Computed values

GaAl3In4S6Se2, atomically thin sheet | DFT-LDA (remark: doubtful) | VBM depth below vacuum 6.48 eV
monoclinic Ga2In2Se5Te [No. 8], atomically thin sheet, 2 layers | r²SCAN+D4 (remark: doubtful) | VBM depth below vacuum 5.98 eV
orthorhombic CdSr2O3(001) surface [No. 71], 10.4 Å film | sX-LDA | VBM depth below vacuum 3.55 eV
monoclinic IrK2Cl2Br4(110) surface [No. 12], 11.5 Å film | HSE | VBM depth below vacuum 6.82 eV
monoclinic Ga3InN2As2(010) surface [No. 8], 9.0 Å film | r²SCAN | VBM depth below vacuum 4.69 eV
Rb2KRhCl6 [P-3m1], (11-20) surface, 10.5 Å film | r²SCAN+rVV10+SOC | VBM depth below vacuum 5.89 eV
orthorhombic SnPbTe2 [No. 38], atomically thin sheet, 2 layers | r²SCAN+rVV10 (remark: doubtful) | VBM depth below vacuum 3.87 eV
tetragonal Rb4SSe(101) surface [No. 123], 4.5 Å film | HISS | VBM depth below vacuum 3.55 eV
monoclinic Bi2AgS3F(010) surface [No. 11], 9.8 Å film | GGA-PBEsol | VBM depth below vacuum 4.82 eV
HCdOF, (010) film, about 11 Å thick (on the ordered crystal's own axes), with Br for the outermost F | PBEsol+D3(BJ) | VBM depth below vacuum 6.38 eV
orthorhombic PdK2F3Br(010) surface [No. 38], 9.9 Å film | r²SCAN | VBM depth below vacuum 5.43 eV
Li3YAs2, (10-10) film, about 11 Å thick (on the ordered crystal's own axes) | HSEsol | VBM depth below vacuum 4.18 eV
trigonal CdYCsBr6(11-20) surface [No. 149], 14.3 Å film | HSE | VBM depth below vacuum 7.66 eV
rhombohedral CaPS3 [No. 148], atomically thin sheet, 4 layers | HISS | VBM depth below vacuum 7.93 eV
CuCd2GaS4 [Cm], (010) surface, 9.7 Å film | r²SCAN | VBM depth below vacuum 5.08 eV
monoclinic IrAsTe(001) surface [No. 14], 15.5 Å film | LAK | VBM depth below vacuum 4.97 eV
trigonal CoAs2O6(10-11) surface [No. 162], 6.1 Å film | EV93 (remark: not the ground state) | VBM depth below vacuum 6.00 eV
orthorhombic CuAgCs2O4(010) surface [No. 38], 13.0 Å film | r²SCAN+rVV10 | VBM depth below vacuum 3.78 eV
orthorhombic CoAgF4(010) surface [No. 65], 7.2 Å film | r²SCAN (remark: not the ground state) | VBM depth below vacuum 7.46 eV
orthorhombic MoYN3(010) surface [No. 40], 14.4 Å film | r²SCAN | VBM depth below vacuum 4.85 eV
orthorhombic NaC(010) surface [No. 71], 10.8 Å film | GGA-PBEsol | VBM depth below vacuum 5.17 eV
rhombohedral Zn3Hg2SeTe4(11-20) surface [No. 160], 4.4 Å film | GGA-PBEsol | VBM depth below vacuum 5.31 eV
Li2CeN2 [P-3m1], (10-11) surface, 8.0 Å film | N12 | VBM depth below vacuum 2.89 eV
tetragonal RaPo3(100) surface [No. 127], 4.1 Å film | r²SCAN | VBM depth below vacuum 4.27 eV
Ta2SnO6 [C2/m], (010) surface, 3.8 Å film | r²SCAN | VBM depth below vacuum 5.91 eV
trigonal Zn2CdS3(10-10) surface [No. 157], 11.7 Å film | r²SCAN+D3(BJ)-ATM | VBM depth below vacuum 6.22 eV
tetragonal Ga2Te5(101) surface [No. 87], 20.6 Å film | rMGGAC | VBM depth below vacuum 5.56 eV
trigonal As [No. 164], atomically thin sheet, 4 layers | OFR2 | VBM depth below vacuum 4.51 eV
tetragonal In2CuAgSe4(100) surface [No. 121], 14.8 Å film | GGA-PBEsol | VBM depth below vacuum 5.53 eV
Ag2CrGaF8 [Cmmm], (010) surface, 7.6 Å film | DFT-LDA | VBM depth below vacuum 6.58 eV
trigonal LaLi3As2(10-10) surface [No. 164], 18.7 Å film | r²SCAN | VBM depth below vacuum 4.10 eV
monoclinic BaTeSe2(001) surface [No. 15], 14.4 Å film | GGA-PBEsol | VBM depth below vacuum 4.84 eV